We ran PBEsol on S on a lattice site in Ge-I (in the q = +2 charge state) (remark: from a small supercell, whose images affect the defect strongly) and found that its S–Ge distance to the 4 nearest Ge neighbors is 2.53 Å.